Simulation summary

clean (100)-oriented MgO surface, C atom (bonded to 3 H and N; one of 6 alike) of intact adsorbed ZrCp(NMe2)3, surface coverage 0.71 nm⁻² by HSE06 ΔSCF on r2SCAN+rVV10 geometries (remark: not checked against measurements; a bond of the surface opens) => ΔE_B(C 1s) vs. gas-phase CpZr[N(CH3)2]3 (C bonded to 3 H and N) -0.63 eV
hydroxylated monoclinic HfO2(-111), with 2.3 terminal OH and 2.3 bridging OH per nm², surface Hf atom (bonded to 6 O, and to Cl of the adsorbate; 2.0 Å below the adsorbate-free surface's top heavy atom; one of 3 alike) beside the adsorbed product of the step O-H* + MoOCl4 → O-MoOCl3* + HCl, coverage 0.76 per nm² by HSE06 ΔSCF on r2SCAN+rVV10 geometries (remark: its lab check passed, but had no case like this; its calibration, in a metal, may not carry over; the product may have lower forms; less sure for a transition metal in a compound) => Hf 4f7/2 binding energy (referenced to the vacuum level of the adsorbate-free surface, calibrated to one measured line) 21.56 eV
cubic PdAl (210) in P2₁3, #198, outer planes as cut: Pd/Al/Al/Pd at depths of 0.0/0.1/0.2/0.3 Å by RPBE//rev-vdW-DF2 (remark: not checked against measurements) => E_vac − E_F 4.22 eV
ion-pair production in the gas phase (e + Ir(CO)(PH₃) → CO⁺ + Ir(PH₃)⁻ + e) by PBE0-D3(BJ)//ωB97X-D3(BJ) (remark: not checked against measurements; a ground state's spin is unsure) => 0 K thermochemical limit for the reaction 15.88 eV
surface step WO₂Cl₂* + Si* → WO₂Cl* + SiCl* on the (110) face of tungsten by harmonic transition-state theory on r2SCAN+rVV10//rev-vdW-DF2 (remark: the same calculation in rev-vdW-DF2 missed its lab check on barriers) => lg(k_rev/s⁻¹) at 300 °C, site-normalised, unit coverages 6.1
clean ruthenium (0001) surface, reaction Hf(NMe2)4 → C8H23HfN4* + H* (by C-H scission; Hf(NMe2)4 = tetrakis(dimethylamido)hafnium) at a full inhibitor layer of C6H6 (bound by C6H6 → C6H6*; 2.5 per nm²), lateral cell area: 1.57 nm² by rev-vdW-DF2//r2SCAN+rVV10 (remark: not checked against measurements; includes a rearrangement of the surface; the inhibitors move aside, over an unknown barrier) => saddle-point energy relative to the isolated reactants 1.07 eV, activation barrier from the adsorbed state 1.77 eV, ΔE‡ shift of the TS level by the inhibitor (inhibited − uninhibited, best site on each) 3.91 eV, reaction energy from the separated reactants to the adsorbed products 0.18 eV
interstitial H in amorphous In-Ga-Zn oxide (In:Ga:Zn = 2:1:1), 171-atom sample no. 8, Fermi level at the conduction band minimum, against ½H2 by HSE06 (relaxed in HSE06) (remark: a learned potential made the glass; not checked against measurements) => ΔE_f of the most stable configuration among the sites, q = +1 -1.42 eV, lowest formation energy over sites at charge -1, considering only hydride configurations at -1 0.84 eV
amorphous In-Ga-Zn oxide (In:Ga:Zn = 1:1:2), O atom (bonded to 1 In, 1 Ga and 2 Zn; 2.84 Å from the defect) at an O vacancy holding one H (charge +1; as H on metal; the missing O was bonded to 1 Ga and 2 Zn; nearest metals Ga at 1.8 Å, Zn at 2.0 Å, Zn at 2.5 Å, Zn at 3.5 Å and Zn at 3.7 Å) by LAK on r2SCAN geometries (remark: such values missed their lab check; a learned potential made the glass) => oxygen-17 quadrupolar coupling C_Q -2.92 MHz
C2H5SH(ads) on clean Cu(111), intact molecule, surface coverage 1.14 nm^-2 by vdW-DF2 (remark: the same calculation in r2SCAN+rVV10 missed its lab check) => adsorption energy E_ads (negative = exothermic) -0.49 eV
Ir atom inserted into amorphous Si₃N₄, charge q = +1, average of all cells by DD-PBE0 on r2SCAN geometries (remark: not checked against measurements; a learned potential made the glass; the guest binds to a flaw of the glass in some cells; a lower path may be missing) => ΔE‡ for 10 Å migration from the lowest-energy site 3.96 eV
Si, In_Si–In_Si complex, charge -1, spin 1/2, about D3d symmetry, nucleus: Si with 4 Si at 2.34 to 2.36 Å, 7.55 Å from the atom with the most spin, mean of 6 alike by PBEsol on HSE06 geometries (remark: the isotropic part lacks core polarization) => isotropic ²⁹Si hyperfine parameter A_iso -3.63 MHz, ²⁹Si dipolar hyperfine coupling T (A∥ = a_iso + 2T) -1.34 MHz
wurtzite GaN doped with 25% Fe on the cation sites, zero pressure, one Ga₃₆Fe₁₂N₄₈ SQS by r2SCAN+rVV10 (remark: an electronic state is unsure) => effective coordination number of gallium 4.0, mean bond distance of Ga to its bonded neighbours 1.945 Å, effective coordination number of iron 4.0, mean bond distance of Fe to its bonded neighbours 1.971 Å, effective coordination number of nitrogen 4.0, mean bond distance of N to its bonded neighbours 1.951 Å
amorphous In-Ga-Zn oxide (In:Ga:Zn = 3:1:1), O atom (neighbours In at 2.07 Å (which has 5 O), In at 2.18 Å (6 O), In at 2.25 Å (6 O)), defect-free, quenched sample 4 by LAK ΔSCF on r2SCAN geometries (remark: not checked against measurements; a learned potential made the glass) => O 1s XPS binding energy shift vs. the mean over O atoms in the defect-free film -0.73 eV
gas-phase ligand-exchange reaction WOF₄ + Si₂H₆ → WH(O)F₃ + SiH₃SiH₂F by CCSD(T)//ωB97X-D3(BJ) (remark: not checked against measurements) => heat of reaction ΔH at 298 K 14.1 kJ/mol
dual cation-doped m-ZrO₂ (P21/c) with Gd on 3.12% and Sc on 3.12% of cation sites and charge-compensating vacancies on 1.56% of O sites, zero pressure, one Zr₃₀GdScO₆₃ SQS by DFT (LDA) (remark: not checked against measurements) => ε_∞ (mean) 5.23
isolated Fe atom on a suspended pristine GaSe monolayer by HSE06+rVV10 on r2SCAN+rVV10 geometries (remark: the same calculation in r2SCAN+rVV10 missed its lab check) => binding energy at the global-minimum site with respect to the free atom, positive if bound 1.95 eV, transition-state energy relative to the isolated atom, for passage through the sheet -0.28 eV